| compound | system | theory | remark | result |
|---|---|---|---|---|
| antipolar Pbca polymorph of ZrO2 co-substituted with lanthanum (6.25% of metal sites) and germanium (3.12% of metal sites) and compensated by oxygen vacancies (1.56% of oxygen sites) | unstressed, disorder represented by a single Zr29La2GeO63 quasirandom cell | HSE06 on r²SCAN+rVV10 geometries | not checked against measurements | calculated bandgap energy (counting any defect levels) 5.1 eV |
| SiHCl2* → SiCl2* + H* step on ruthenium/silicon-terminated CsCl-type RuSi(110) | - | harmonic transition-state theory on r²SCAN+rVV10//rev-vdW-DF2 | the same calculation in rev-vdW-DF2 missed its lab check on barriers | log10(k_f/s⁻¹) at 200 °C 8.3; log10(k_f/s⁻¹) at 300 °C 9.2; log10(k_f/s⁻¹) at 400 °C 9.9; base-10 logarithm of the per-site reverse rate constant in s⁻¹ at 300 °C and unit coverages 10.3 |
| molecular O2 at an interstitial site in a-Ga-Zn-O (Ga:Zn atomic ratio 1:1) | at the edge of a void, where it stays an S = 1 O2 molecule at net charge 0, neither O attached to a metal atom | r2SCAN meta-GGA | a learned potential made the glass; not checked against measurements, and a related check on crystals missed; one site in one model | charge-state transition level (2-/0) under the CBM 0.55 eV; charge-state transition level (1-/0) under the CBM 0.60 eV; charge-state transition level (2-/1-) under the CBM 0.50 eV |
| one Na atom on substrate-free monolayer 1H-WS2 with an isolated O_S point defect in the top S sublayer | adsorbed from above, 81-atom sheet supercell | r²SCAN+rVV10 | the spin state depends on the k-mesh | ε_HOMO relative to E_vac on the atom's side -3.47 eV; LUMO energy relative to the vacuum level on the atom's side -3.40 eV |
| (11-20)-plane 180° domain wall of wz-Al0.500Sc0.250Ga0.250N | armchair polarity-inversion boundary, single sample of random alloy occupancy over 240 sites | LDA on r²SCAN+rVV10 geometries | not checked against measurements | domain wall energy density 225 mJ/m²; mean barrier for sideways motion of the flat domain wall by one step 202 mJ/m² |
| amorphous 1:1:2 indium-gallium-zinc oxide | Ga atom (bonded to 4 O; 3.94 Å from the defect) at interstitial H (charge -1; as H on metal; nearest metals Ga at 1.6 Å, Ga at 2.4 Å, In at 2.4 Å, Zn at 2.5 Å and Zn at 3.2 Å) | LAK on r²SCAN geometries | such values missed their lab check; a learned potential made the glass; usually not the lowest form at this charge | quadrupole interaction constant C_Q of the ⁷¹Ga nucleus -13.2 MHz |
| CoSi2(111) (bare, Si-Co-Si termination) | Cl atom (bonded to Si and Co of the surface) of adsorbed atomic Cl, adsorption density 0.91 nm⁻² | r²SCAN on r²SCAN+rVV10 geometries | - | ground-state q_Bader(Cl) -0.66 e; final-state partial charge on Cl from Bader analysis, including the charge of the core hole -0.09 e; adsorbate Bader electron gain in the core-hole state (overstates charge transfer) 0.43 |
| gas-phase dissociation Hguan → (CH3)2NC(NH)NCH(CH3)2 + iPr | parent molecule: N,N'-diisopropyl-N'',N''-dimethylguanidine | B2GP-PLYP-D3(BJ)//ωB97X-D3(BJ) | not checked against measurements | bond strength (BDE, 0 K) 3.33 eV |
| amorphous Al2O3 surface bearing 7.2 OH groups per nm² | reaction O-H* + MoCl5 → O-MoCl4* + HCl at a full inhibitor layer of acetylacetone (enol) (bound by Hacac + OH* → C5H7O2* + H2O; 3.6 per nm²), slab cell with a surface area of 1.11 nm² | r²SCAN+rVV10 | a surface atom is drawn up, over an unknown barrier; an unconfirmed saddle; one patch of a glass that a learned potential made; the slab has a lower form | length of the reacting H–Cl bond in the transition-state structure 1.45 Å; length of the reacting Mo–O bond in the transition-state structure 1.89 Å; length of the reacting O–H bond in the transition-state structure 1.37 Å; length of the reacting Mo–Cl bond in the transition-state structure 2.73 Å |
| additional Mg atom dissolved in a-SiC:H (42% H) | most stable site in each amorphous cell, cell-averaged | HSE06 on r²SCAN geometries | not checked against measurements; the glass is a bond-switching model | charge-state transition level (0/2+) referenced to the VBM 0.99 eV |
| amorphous SiO2 slab bearing 4.1 OH per square nanometer of surface | band of the torsion of OH bonded to Si (mixed with the C-C stretch of CH3 bonded to C; the higher in wavenumber of 2 such; one mode per cell) at the reacting site after the step O-H* + Hf(NEtMe)4 → O-Hf(NEtMe)3* + HNEtMe, A_cell = 1.5 nm² | r²SCAN+rVV10 | one small patch, and a learned potential made the glass; the product may have lower forms | proportion of the band due to the named motion 61 % |
| 3C-CSi | copper on the silicon site, charge-state-specific ground-state geometry | HSE06 hybrid DFT | the spin is unsure; not checked against measurements | change in defect formation energy at -1.5% volumetric strain under hydrostatic deformation, charge state +1, Fermi level at the VBM 64 meV; change in defect formation energy at +1.5% volumetric strain under hydrostatic deformation, charge state +1, Fermi level at the VBM -65 meV; change in defect formation energy at -2% biaxial strain in the (001) plane, most favorable orientation, charge state +1, Fermi level at the VBM 101 meV; change in defect formation energy at +2% biaxial strain in the (001) plane, most favorable orientation, charge state +1, Fermi level at the VBM -67 meV; formation energy at -1% strain under [110] uniaxial stress relative to the unstrained crystal, charge state +1, energetically most favourable orientation, Fermi level at the valence band maximum 52 meV; formation energy at +1% strain under [110] uniaxial stress relative to the unstrained crystal, charge state +1, energetically most favourable orientation, Fermi level at the valence band maximum -17 meV |